Computed values

Formula & Space group & Method & Result \\
\hline
MoCoSi (molybdenum cobalt silicide) & F-43m & PET-OMat-S (machine-learned potential) & lowest zone-centre optic mode frequency (negative when imaginary) 256.7 1/cm \\
Mg$_3$Zn$_2$CdO$_6$ (magnesium zinc cadmium oxide) & Pm & MACE-MPA-0 (machine-learned potential) & bulk modulus B$_0$ 108 GPa \\